DFT results

The Te primary knock-on atom (PKA) in Sb2Te3 (tetradymite structure, 6 bonded Sb neighbours, 140-atom simulation cell, 0 K, lattice from r2SCAN+rVV10, PKA velocity along [0.66 -1 0.34 -0.02], misaligned 48° from the nearest bond direction, straight-line closest approach 0.9 Å to the Te atom 4.2 Å downstream, single MD trajectory after a 15.7 eV recoil) was studied in HSE06 on r2SCAN geometries (remark: not checked against measurements), where its energy stored in the relaxed damage equals 2.98 eV. Within r2SCAN molecular dynamics, a recoiling N atom in BN (hexagonal BN structure, bonded to 3 B, 192-atom cell at 0 K, at r2SCAN+rVV10's lattice, kicked along [0 -1 1 0.32], 63° from pointing at a bonded neighbour, on a line that passes 1.2 Å from the B atom 2.6 Å ahead) (remark: not checked against measurements) is found to have an energy stored in the relaxed damage (after a recoil of 24.8 eV) of 11.08 eV. The Sb primary knock-on atom (PKA) in AlSb (F-43m, no. 216) (primary knock-on atom with 4 bonds to Al, given 14.3 eV of kinetic energy along [0.17 -1 0.01], 48° from head-on with a bonded neighbor, aimed 1.8 Å wide of the Al atom 4.8 Å ahead, one 144-atom simulation at 0 K) was studied in HSE06 on r2SCAN geometries (remark: not checked against measurements), where its energy stored in the relaxed damage equals 7.22 eV.